formula & symmetry & system & theory & remark & result & experiment \\
\hline
VTaO$_4$ & P2/c, no. 13 & - & r2SCAN & - & lattice parameter a 4.634 angstrom; cell parameter along the b axis 5.586 angstrom; unit-cell edge length c 5.051 angstrom & - \\
olivine-type CoPO$_4$ & - & Mg on the Co site, on 1 of 8 sublattice sites & r2SCAN & not the ground state & lattice parameter a 9.619 angstrom; cell parameter along the b axis 5.838 angstrom; unit-cell edge length c 4.820 angstrom; average distance from the dopant site to its 6 nearest neighbors 2.085 angstrom; change in average atomic volume 0.339 % & - \\
V$_3$Te$_2$ & I4/mmm, no. 139 & S on the Te site, on 1 of 10 sublattice sites & r2SCAN+D3(BJ) & - & lattice parameter a 3.245 angstrom; unit-cell edge length c 17.70 angstrom; average distance from the dopant site to its 5 nearest neighbors 2.424 angstrom; change in average atomic volume -1.566 % & - \\
Hf2Sn2S3Se5 & P3m1 & As substituting for Se (site 3 of 5), 1 in 15 & r2SCAN+D3(BJ) & - & lattice parameter a 3.737 angstrom; unit-cell edge length c 24.14 angstrom; average distance from the dopant site to its 3 nearest neighbors 2.642 angstrom; change in average atomic volume -1.222 % & - \\
epsilon-InSe & - & Cu on the In site (site 2 of 2), on 1 of 16 sublattice sites & r2SCAN+rVV10 & - & lattice parameter a 4.036 angstrom; unit-cell edge length c 16.32 angstrom; average distance from the dopant site to its 4 nearest neighbors 2.412 angstrom; change in average atomic volume -2.265 % & - \\
KHS & Cc & - & PBEsol & - & lattice parameter a 6.555 angstrom; cell parameter along the b axis 6.656 angstrom; unit-cell edge length c 8.448 angstrom; theoretical density 1.300 g/cc; ⟨d$_{NN}$⟩ 1.954 angstrom; average distance from S to the nearest atom 1.356 angstrom & KHS (rhombohedral, R-3m): density = 1.69 g/cm³ (directly measured, not from X-rays) \\
YSc$_2$In$_3$N$_6$ & Cm, no. 8 & - & r2SCAN & - & lattice parameter a 17.07 angstrom; cell parameter along the b axis 3.299 angstrom; unit-cell edge length c 5.686 angstrom & - \\
Sr2Bi2O5 & P21/c & Cd substituting for Bi, 1 in 8 & r2SCAN & - & lattice parameter a 7.240 angstrom; cell parameter along the b axis 6.996 angstrom; unit-cell edge length c 6.222 angstrom; average distance from the dopant site to its 4 nearest neighbors 2.274 angstrom; change in average atomic volume -0.642 % & - \\